Simulation summary

compound; case; method; remark; In 1s binding energy shift in the initial-state approximation, relative to the In mean in the pristine film [eV]; initial-state In 1s core-level binding energy shift relative to the same atom in the defect-free structure [eV]
amorphous In-Ga-Zn oxide (In:Ga:Zn = 4:2:3); "In atom (bonded to 6 O; 2.83 Å from the defect) at interstitial H (charge +1; as a hydroxyl; nearest metals Ga at 2.4 Å, In at 2.7 Å, Ga at 2.8 Å, In at 2.8 Å and In at 2.8 Å)"; DFT (r2SCAN); "not checked against measurements; a learned potential made the glass; without the cell's charged background, about 0.2 eV higher per unit of positive charge; with the core hole its sign may differ"; -0.03; 0.12
low-density a-InGaZnO4 model with ρ = 5.24 g·cm⁻³; "In atom (bonded to 5 O; to 6 O without the defect; 2.49 Å from the defect) at an O vacancy holding one H (charge +1; as H on metal; the missing O was bonded to 2 In, 1 Ga and 1 Zn; nearest metals Ga at 1.8 Å, Zn at 2.0 Å, In at 2.5 Å, In at 3.1 Å and In at 3.7 Å)"; DFT (r2SCAN); "not checked against measurements; a learned potential made the glass; without the cell's charged background, about 0.2 eV higher per unit of positive charge; with the core hole its sign may differ"; 0.64; 0.21
amorphous In2O3; "In atom (bonded to 5 O; 3.19 Å from the defect) at interstitial H (charge -1; as H on metal; nearest metals In at 1.9 Å, In at 2.0 Å, In at 2.9 Å, In at 3.0 Å and In at 3.2 Å)"; DFT (r2SCAN); "not checked against measurements; a learned potential made the glass; usually not the lowest form at this charge; without the cell's charged background, about 0.2 eV higher per unit of positive charge; with the core hole its sign may differ"; -0.12; 0.12
amorphous In-Zn oxide (In:Zn = 5:1); "In atom (bonded to 6 O; to 5 O without the defect; 3.64 Å from the defect) at an O vacancy (charge +2; the missing O was bonded to 3 In and 1 Zn; nearest metals Zn at 2.5 Å, In at 2.6 Å, In at 2.7 Å, In at 2.7 Å and In at 3.0 Å)"; DFT (r2SCAN); "not checked against measurements; a learned potential made the glass; without the cell's charged background, about 0.2 eV higher per unit of positive charge; with the core hole its sign may differ"; 0.20; 0.18